Within r²SCAN, a Zn atom (neighbours O at 1.89, 1.98, 2.01 and 2.18 Å; nearest metal Zn at 2.92 Å; 4.2 Å from the defect) at an O vacancy holding one H (charge 0; as H on metal; the missing O was bonded to 2 Ga and 1 Zn; nearest metals Ga at 1.8 Å, Ga at 1.8 Å, Zn at 2.2 Å, Ga at 3.0 Å and Zn at 3.1 Å) in amorphous Ga-Zn oxide (Ga:Zn = 2:1) (remark: not checked against measurements; a learned potential made the glass; the isotropic part lacks core polarization; this form is never the stable one in HSE06) is found to have a ⁶⁷Zn isotropic hf coupling of 17.6 MHz, a principal value of A(⁶⁷Zn) with the smallest magnitude of 16.7 MHz, a ⁶⁷Zn hyperfine coupling Ayy (intermediate-magnitude principal value) of 17.9 MHz and a ⁶⁷Zn hyperfine tensor eigenvalue of greatest magnitude of 18.2 MHz. Within LAK on r2SCAN geometries, a Zn atom (neighbours O at 2.05, 2.06, 2.07, 2.08 and 2.17 Å; nearest metal Ga at 2.82 Å; 3.05 Å from the defect) at an O vacancy with one H 3.6 Å away (charge 0; as H on metal; the missing O was bonded to 1 In, 2 Ga and 1 Zn; the metals nearest to the vacant site are Ga at 1.8 Å, Zn at 2.7 Å, Ga at 3.0 Å, Ga at 3.4 Å and Ga at 3.7 Å) in low-density amorphous InGaZnO₄ (4.75 g/cm³) (remark: not checked against measurements; a learned potential made the glass; the isotropic part lacks core polarization; this form is never the stable one in HSE06) is found to have a ⁶⁷Zn isotropic hf coupling of 8.5 MHz, a principal value of A(⁶⁷Zn) with the smallest magnitude of 7.8 MHz, a ⁶⁷Zn hyperfine coupling Ayy (intermediate-magnitude principal value) of 8.3 MHz and a ⁶⁷Zn hyperfine tensor eigenvalue of greatest magnitude of 9.5 MHz.